Simulation summary

Q: What does rev-vdW-DF2 give for AlH3* + CuCl* → AlH3Cl* + Cu* on Al/Cu-terminated θ-CuAl2(101)?
A: The Cu-Cl bond length in the transition state (breaking bond) is 3.15 Å, the transition-state Al–Cl distance for the bond being formed is 2.58 Å, the modulus of the imaginary harmonic frequency of the transition structure on a rigid slab is 35 1/cm, the net atomic Bader charges summed over the adsorbate in the transition state is -2.08 e and the ΔE_ZPE‡ for the forward reaction is -0.01 eV.